[TASK] missing O atom near the interface of amorphous Al₂O₃ with amorphous SiO₂, z = 1.2 Å into amorphous Al₂O₃, with z = 0 at interface 1 (remark: one site in one model; a metastable level in HSE06; a nearby site is lower; a lower state of another sort isn't counted; includes a wider rearrangement of the stack; a lower structure may be missing; the same calculation in HSE06 missed its lab check): (+2/+1) charge transition level above the VBM of amorphous Al₂O₃ = 4.13 eV